Computed values

| Formula | Space group | System | Functional | Remark | Result | experiment |
|---|---|---|---|---|---|---|
| Co3InSn2 | #99 | - | r²SCAN+rVV10 | - | near-Fermi-level density of states (DOS, window half-width ≈ 0.2 eV) 0.731 states/eV per atom; spin polarisation of the electronic states near the Fermi level -53.90 %; largest on-site spin moment 1.837 Bohr magnetons | - |
| CuPdV2 | #123 | under +4.5% shear between [001] and [110] | HSE06 | - | near-Fermi-level density of states (DOS, window half-width ≈ 0.2 eV) 0.602 states/eV per atom; average Fermi velocity 4.207 10⁵ m/s; energy relative to the unstrained structure 9.460 meV/atom; τ 5.097 GPa | - |
| PtSe2Te2V | #164 | - | vdW-DF-cx | - | near-Fermi-level density of states (DOS, window half-width ≈ 0.2 eV) 0.545 states/eV per atom; spin polarisation of the electronic states near the Fermi level 63.83 %; largest on-site spin moment 1.338 Bohr magnetons | - |
| NiCu5 | Cmmm | at 5 GPa | PBEsol | - | near-Fermi-level density of states (DOS, window half-width ≈ 0.2 eV) 0.377 states/eV per atom; G_Hill 71.38 GPa; Hill-averaged Young's modulus 191.7 GPa; Poisson's ratio (Voigt–Reuss–Hill average) 0.343; polycrystalline longitudinal sound velocity 5.571 km s⁻¹; polycrystalline transverse sound velocity 2.724 km s⁻¹ | - |
| Co2Ta | #227 | - | HSEsol | - | near-Fermi-level density of states (DOS, window half-width ≈ 0.2 eV) 1.029 states/eV per atom; spin polarisation of the electronic states near the Fermi level 0.78 %; largest on-site spin moment 1.724 Bohr magnetons | - |
| Au4Ti | #87 | +2% equibiaxial strain in (001) | r2SCAN | doubtful: the average over energy may be far from the value at the Fermi level itself, and can even change the other way | near-Fermi-level density of states (DOS, window half-width ≈ 0.2 eV) 0.527 states/eV per atom | - |
| MoPt3Si5 | #156 | - | HSE06 | - | near-Fermi-level density of states (DOS, window half-width ≈ 0.2 eV) 0.358 states/eV per atom | - |
| Al2Cu4Ni | #166 | - | WC | - | near-Fermi-level density of states (DOS, window half-width ≈ 0.2 eV) 0.369 states/eV per atom | - |
| GaNi2Y | #194 | - | WC | - | near-Fermi-level density of states (DOS, window half-width ≈ 0.2 eV) 0.565 states/eV per atom | - |
| Ba2In7Sn | #115 | at 2 GPa | r2SCAN | doubtful | near-Fermi-level density of states (DOS, window half-width ≈ 0.2 eV) 0.245 states/eV per atom | - |
| Ag8Sn | #139 | - | PBEsol | doubtful | near-Fermi-level density of states (DOS, window half-width ≈ 0.2 eV) 0.234 states/eV per atom | - |
| Al3BN3Sb | #156 | - | r²SCAN+rVV10 | - | near-Fermi-level density of states (DOS, window half-width ≈ 0.2 eV) 0.143 states/eV per atom | - |
| Bi2Mn6Ni | #189 | -2% equibiaxial strain in (10-10) | PBEsol | - | near-Fermi-level density of states (DOS, window half-width ≈ 0.2 eV) 0.616 states/eV per atom; largest on-site spin moment 3.293 Bohr magnetons; energy relative to the unstrained structure 3.738 meV/atom; half-trace of the in-plane stress tensor (compression negative) -1.990 GPa | - |
| AuTi3 | #221 | cell parameters taken from Ti3Cu | PBEsol | - | near-Fermi-level density of states (DOS, window half-width ≈ 0.2 eV) 1.434 states/eV per atom; average Fermi velocity 2.117 10⁵ m/s | - |
| neptunium monoarsenide | #225 | - | r2SCAN | - | near-Fermi-level density of states (DOS, window half-width ≈ 0.2 eV) 1.560 states/eV per atom; average Fermi velocity 1.085 10⁵ m/s; spin polarisation of the electronic states near the Fermi level 89.65 %; largest on-site spin moment 3.547 Bohr magnetons | ordered moment = 2.5 μB (NaCl type, single crystal, for Np, field-induced ferromagnetic state at 50 kOe, neutron diffraction) |
| AlBGa3Sb5 | #160 | +1% equibiaxial strain in (0001) | HSE06 | - | near-Fermi-level density of states (DOS, window half-width ≈ 0.2 eV) 0.029 states/eV per atom; energy relative to the unstrained structure 2.140 meV/atom; half-trace of the in-plane stress tensor (compression negative) 1.255 GPa | - |
| FeRhAu | P4/nmm | - | rMS-RPBEl | - | near-Fermi-level density of states (DOS, window half-width ≈ 0.2 eV) 0.898 states/eV per atom; spin polarisation of the electronic states near the Fermi level -17.34 %; largest on-site spin moment 3.011 Bohr magnetons | - |
| AuIn3Nd | #107 | - | mBEEF | - | near-Fermi-level density of states (DOS, window half-width ≈ 0.2 eV) 0.757 states/eV per atom; spin polarisation of the electronic states near the Fermi level 61.65 %; largest on-site spin moment 3.254 Bohr magnetons | - |
| V5Se2 | I4/mmm | - | HSE12 | - | near-Fermi-level density of states (DOS, window half-width ≈ 0.2 eV) 0.559 states/eV per atom | - |
| RuCo3 | P-6m2 | - | r²SCAN+SOC | - | near-Fermi-level density of states (DOS, window half-width ≈ 0.2 eV) 0.949 states/eV per atom; largest on-site spin moment 1.850 Bohr magnetons; largest single-atom μ_orb (magnitude) 0.092 Bohr magnetons | - |
| CoIn2NiSn2 | #160 | -0.8% equibiaxial strain in (11-20) | LDA | - | near-Fermi-level density of states (DOS, window half-width ≈ 0.2 eV) 0.559 states/eV per atom; energy relative to the unstrained structure 1.234 meV/atom; half-trace of the in-plane stress tensor (compression negative) -1.462 GPa | - |
| Al2P6Sc | #191 | - | r2SCAN | - | near-Fermi-level density of states (DOS, window half-width ≈ 0.2 eV) 0.357 states/eV per atom | - |
| Al3Co4Pt | #99 | - | HSE06 | - | near-Fermi-level density of states (DOS, window half-width ≈ 0.2 eV) 0.223 states/eV per atom; spin polarisation of the electronic states near the Fermi level 1.93 %; largest on-site spin moment 2.183 Bohr magnetons | - |
| CdHf2Mo | #123 | cell parameters taken from Hf2MoIn | WC | - | near-Fermi-level density of states (DOS, window half-width ≈ 0.2 eV) 0.777 states/eV per atom; average Fermi velocity 3.685 10⁵ m/s | - |